First-principles data

formula, space group, system, theory, remark, surface energy σ [J/m²], lab value
barium pernitride (010), "C2/c, #15", t_film = 4.4 Å, r2SCAN meta-GGA, -, 0.7, -
anosovite-type tantalum(V) nitride (001), -, t_film = 10.2 Å, DFT (PBEsol), -, 1.9, -
CaSn (010), "Cmcm, #63", t_film = 11.5 Å, DFT-LDA, doubtful: it includes the strain energy of another functional's geometry, 0.5, -
InGaAlAs3, P3m1, "(11-20) surface, 8.2 Å film", DFT (PBEsol), -, 0.6, -
tin dioxide (0001), "P3221, #154", t_film = 10.6 Å, WC, doubtful: it includes the strain energy of another functional's geometry, 0.4, -
zinc-blende iron mononitride (110), "F-43m, #216", t_film = 9.0 Å, DFT (PBE), -, 1.4, -
AgAl (001), "I41/amd, #141", t_film = 6.3 Å, EAM (force field), -, 1.0, -
hexagonal close-packed yttrium (10-11), -, t_film = 8.2 Å, WC, doubtful: it includes the strain energy of another functional's geometry, 1.1, -
bct Sn, I4/mmm, "(100) surface, 6.0 Å film", DFT (PBE), doubtful: it includes the strain energy of another functional's geometry, 0.4, "Sn (I41/amd): mean surface energy 0.685 J/m² (solid-vapour, at the melting point)"
AlScGaN3 (110), "I4mm, #107", t_film = 8.6 Å, DFT (PBEsol), -, 1.0, -
BAlP2 (11-20), "R3m, #160", t_film = 8.8 Å, MACE-MPA-0 (machine-learned potential), -, 0.4, -
Mg3HgSTe3 (11-20), "P3m1, #156", t_film = 11.1 Å, PET-MAD-S 1.6 (machine-learned potential), -, 0.3, -